Computed values

Er3CuSnS7 (space group P63), Al on Sn's site, in the growth that favours it most by r2SCAN with HSE06 band edges (remark: further charges may be stable) => ΔH_f (E_F = E_VBM + E_g/2) 0.08 eV
Dy2O3 (space group P-3m1), calcium dopant on a dysprosium site (Ca(Dy)) by r2SCAN with HSE06 band edges (remark: 4f levels left out) => transition level ε(0/-1) measured from the VBM 0.75 eV, transition level ε(0/-1) measured down from the CBM 5.00 eV
Hf4TiN5 (space group I4/m) by r2SCAN meta-GGA => d_NN(Hf–N) 2.22 Å, d_NN(Ti–N) 2.24 Å
Ba5Se4S (space group Immm), native sulfur interstitial (S(i)) by DD-RSH-CAM => transition level ε(+2/0) measured from the VBM 0.47 eV, transition level ε(+2/0) measured down from the CBM 3.02 eV, transition level ε(0/-2) measured from the VBM 3.02 eV, transition level ε(0/-2) measured down from the CBM 0.47 eV
Bi3SbTe6 (space group P21/m) by r2SCAN+rVV10 => E_above_hull 43 meV atom⁻¹, cohesive energy 2.74 eV atom⁻¹, mass density 7.07 g/cm^3, formation enthalpy with spin-orbit coupling -0.131 eV atom⁻¹
La3Au3Bi4 (space group I-43d), hydrogen in an interstitial position (H(i)) by DD-RSH-CAM => transition level ε(+1/0) measured from the VBM 0.57 eV, transition level ε(+1/0) measured down from the CBM 0.00 eV
Cu2SiS3 (space group Cmc21), fluorine dopant on a sulfur site (F(S)), site 4a: 0 0.34 0.84 by r2SCAN with HSE06 band edges => number of unpaired electrons per defect of charge +1 0.00, number of unpaired electrons per defect of charge 0 1, number of unpaired electrons per defect of charge -1 0.00
(10-11)-oriented Ca3Ga3Ge3O14 surface (space group P321), top layer Ca, then O by r2SCAN meta-GGA => work function Φ 4.4 eV